At the PBE0-D3(BJ) level, the gas-phase reaction IrCp(CO)(N2) → IrCp(CO) + N2 shows an initial-state Ir-N bond length for the ligand that is lost of 1.907 angstrom, a sum of Wiberg-Mayer bond orders to the leaving ligand of 0.69, a relaxed force constant of the breaking bond of 300 N/m, a Bader charge of the leaving ligand in the reactant of -0.22 e and an electronic dissociation energy to unrelaxed fragments of 167 kJ/mol.
At the PBE0-D3(BJ) level, the gas-phase reaction Ir(Me-amd)3 → Ir(Me-amd)2 + Me-amd (Me-amd: N,N'-dimethylacetamidinato) shows an initial-state Ir-N bond length for the ligand that is lost of 2.061 angstrom, a sum of Wiberg-Mayer bond orders to the leaving ligand of 0.94, a Bader charge of the leaving ligand in the reactant of -0.43 e and an electronic dissociation energy to unrelaxed fragments of 531 kJ/mol.
At the PBE0-D3(BJ) level, the gas-phase reaction Ir(Me-amd)(CO)2 → Ir(CO)2 + Me-amd (Me-amd: N,N'-dimethylacetamidinato) shows an initial-state Ir-N bond length for the ligand that is lost of 2.069 angstrom, a sum of Wiberg-Mayer bond orders to the leaving ligand of 0.80, a Bader charge of the leaving ligand in the reactant of -0.40 e and an electronic dissociation energy to unrelaxed fragments of 553 kJ/mol.
According to PBE0-D3(BJ), the gas-phase reaction Ir(iPr-amd)(cod) → Ir(cod) + iPr-amd (cod: 1,5-cyclooctadiene, iPr-amd: N,N'-diisopropylacetamidinato) has an initial-state Ir-N bond length for the ligand that is lost of 2.084 angstrom, a sum of Wiberg-Mayer bond orders to the leaving ligand of 0.87, a Bader charge of the leaving ligand in the reactant of -0.44 e and an electronic dissociation energy to unrelaxed fragments of 526 kJ/mol.